DFT results

PBEsol on HSE06 geometries run on amorphous HfO₂ film on amorphous InGaZnO₄, model's 5 Zn atoms bonded to five O in the amorphous InGaZnO4 in a stack (remark: atoms' shifts narrowly missed their lab check; one small model of the interface) finished: mean Zn 2p chemical shift (initial state) from the average binding energy in the bulk-like region of the amorphous InGaZnO₄ = -0.26 eV, lowest initial-state Zn 2p BE shift with respect to the average line position inside the a-InGaZnO₄ = -0.48 eV, maximum Zn 2p binding-energy shift in the initial-state approximation, referenced to the mean in the amorphous InGaZnO₄ interior = 0.07 eV
PBEsol on HSE06 geometries run on amorphous Al₂O₃ film on amorphous InGa₃Zn₂O₈, model's 17 Zn atoms bonded to four O in the amorphous InGa3Zn2O8 in a stack (remark: atoms' shifts narrowly missed their lab check; one small model of the interface) finished: mean Zn 2p chemical shift (initial state) from the average binding energy in the bulk-like region of the amorphous InGa₃Zn₂O₈ = -0.05 eV, lowest initial-state Zn 2p BE shift with respect to the average line position inside the a-InGa₃Zn₂O₈ = -0.69 eV, maximum Zn 2p binding-energy shift in the initial-state approximation, referenced to the mean in the amorphous InGa₃Zn₂O₈ interior = 0.47 eV
PBEsol on HSE06 geometries run on amorphous SiO₂ film on amorphous InGaZnO₄, model's 15 Zn atoms bonded to four O in the amorphous InGaZnO4 in a stack (remark: atoms' shifts narrowly missed their lab check; one small model of the interface) finished: mean Zn 2p chemical shift (initial state) from the average binding energy in the bulk-like region of the amorphous InGaZnO₄ = 0.00 eV, lowest initial-state Zn 2p BE shift with respect to the average line position inside the a-InGaZnO₄ = -0.32 eV, maximum Zn 2p binding-energy shift in the initial-state approximation, referenced to the mean in the amorphous InGaZnO₄ interior = 0.36 eV
PBEsol on HSE06 geometries run on ZnO(112̄0) capped with amorphous Al₂O₃, model's 64 Zn atoms bonded to four O in the ZnO in a stack (remark: atoms' shifts narrowly missed their lab check; one small model of the interface) finished: mean initial-state ΔBE(Zn 2p) relative to the ZnO interior average = 0.07 eV, lowest initial-state Zn 2p BE shift with respect to the average line position in the ZnO interior = -0.27 eV, maximum initial-state Zn 2p binding energy shift relative to the average line inside the ZnO = 0.59 eV